Crystal	Symmetry	System	Functional	Result
monoclinic Pb2CdNpO6	P21/c	Mössbauer signal from 237Np nuclei	r²SCAN	δ(Np) relative to NpAl2 -60 mm/s
Sr3ReO6	P21/c	-	r²SCAN	closest Re–O contact distance 1.89 Å; closest Sr–O contact distance 2.43 Å